{"compound": "gas-phase dissociative ionization e⁻ + AlPhCl → AlCl + Ph⁺ + 2 e⁻", "method": "B2GP-PLYP-D3(BJ)//ωB97X-D3(BJ)", "remark": "not checked against measurements", "thermochemical threshold energy at 0 K [eV]": 10.15}
{"compound": "ion-pair production in the gas phase (e + MoO2Cl(NH2) → MoOCl(NH2)⁺ + O⁻ + e)", "method": "ωB97M-V//ωB97X-D3(BJ)", "remark": "not checked against measurements", "thermochemical threshold energy at 0 K [eV]": 12.87}
{"compound": "dissociative electron capture by gaseous NbOBr3 to give NbBr3⁻ and atomic oxygen", "method": "PBE0-D3(BJ)//ωB97X-D3(BJ)", "remark": "not checked against measurements", "thermochemical threshold energy at 0 K [eV]": 4.98}
{"compound": "the gas-phase dissociative electron attachment e⁻ + Ru(cod)(CO)2 → Ru(cod)(CO)⁻ + CO", "system": "cod: 1,5-cyclooctadiene", "method": "ωB97M-V//ωB97X-D3(BJ)", "remark": "not checked against measurements", "thermochemical threshold energy at 0 K [eV]": 0.87}